Calculated properties

Compound & Symmetry & Case & Theory & Remark & Relaxed work of separation (both faces together) [J/m²] \\
\hline
copper (Cu) & No. 225 & cleavage fracture on a (111) plane decorated with Se_Cu substitutional defects, 4.52 Se per nm² or 1 per 4 primitive cells of the plane, neutral cell, cut between atomic planes 2.06 Å apart & DFT (r2SCAN) & not checked against measurements & 1.734 \\